Simulation summary

HfTe2S6 (C2/m) by r2SCAN+rVV10 -> per-atom electron population of the occupied Hf(5d) states 2.6, per-atom electron population of the occupied Te(5s) states 2.0, VBM-referenced center of mass of the occupied Te 5s partial DOS -11.32 eV, per-atom electron population of the occupied Te(5p) states 3.0, per-atom electron population of the occupied S(3p) states 4.5, VBM-referenced center of mass of the occupied S 3p partial DOS -2.79 eV
InCu6Pd12 (R-3) by DFT-r2SCAN -> magnitude of the In quadrupole coupling constant 6.30 MHz, highest-frequency In NQR line 1.05 MHz
C22H42N4NiO6 (P-1) by r2SCAN+rVV10 -> hole eff. mass (5° from c) 11 m0
Ge3As2P (C2/m) by r2SCAN+rVV10 -> atomic volume 22.9 Å^3/atom
MnCuSrSe3 (Cmcm) by DFT-r2SCAN -> formation energy per atom -1.11 eV per atom
MnNaKBr4 (P21/m) by r2SCAN+U+rVV10 -> largest magnetic moment from the spin density integrated over an atomic sphere 4.39 μ_B
La3Ni2B2N3 (I4/mmm) by DFT-r2SCAN -> colour parameter L* 64, CIELAB red-green coordinate a* -6, CIELAB b* -2, CIELAB chroma 6
Cr3Ir5 (I4/mmm) by DFT-r2SCAN -> formation energy per atom -0.25 eV per atom